Simulation summary

At the r²SCAN level, Hf2WAu (P4/mmm) shows a formation energy of -0.28 eV/atom.
At the SevenNet-l3i5 (machine-learned potential) level, RbNaZnO2 (I4mm) shows a formation energy of -1.19 eV/atom.